DFT results

Calculations on neutral C at an interstitial site (C_i) in tetragonal HfPt2Ag (P4/mmm) (32-atom simulation cell, with respect to the elemental phases) with mBEEF (remark: doubtful: it includes the strain energy of another functional's geometry) yield an energy of formation of 2.27 eV. Calculations on monoclinic Sb2STe2 (Pm) with r2SCAN+D3(BJ) yield a conduction-band effective mass of 0.17 m₀. Calculations on the (100) surface of tetragonal SrMgAgSn2 (I-4m2) (t_film = 6.9 Å) with HSE06 yield a calculated band-gap energy of 0.00 eV. With PBEsol, we obtain for tetragonal Pt12Co2Ni (I4/m) an E_f of -0.03 eV per atom. Calculations on RbKOsO2F4 (Cm) with LDA (remark: doubtful: it includes the strain energy of another functional's geometry) yield a formation energy referenced to the C2/m phases of K2OsO2F4 and Rb2OsO2F4 of 4.215 meV atom⁻¹. With r²SCAN, we obtain for orthorhombic Cd3ZnSe2Te2 (Pmm2) a unit-cell edge length a of 4.384 Å, a lattice parameter b of 4.414 Å and a cell length c of 12.51 Å. Calculations on a neutral Ti antisite on the Mn site (TiMn) in tetragonal Ti3MnRh2 (P4/mmm) (24-site supercell) with r2SCAN+rVV10 yield a DOS within ~0.4 eV of EF of 0.772 states/eV per atom. Calculations on the (11-20) surface of Mg4Ag3Ge (R-3m) (11.6 Å film) with HSE06 yield a work function of 4.00 eV.